DFT results

## adsorbate-free Ru (0001) facet, Ru atom (bonded to 4 O, and to Ru of the surface) of intact adsorbed RuO4, surface concentration Γ = 0.99 nm⁻²
PBEsol ΔSCF on r²SCAN+rVV10 geometries results
remark: its lab check passed, but had no case like this; partly dissociated, with a bond stretched by over 18%; at best metastable, as a reacted form is lower; less sure for a transition metal in a compound
E_B(Ru 3d5/2) (E_F = 0, calibrated to one experimental line): 281.17 eV
ΔE_B(Ru 3d5/2) relative to the substrate line: 1.18 eV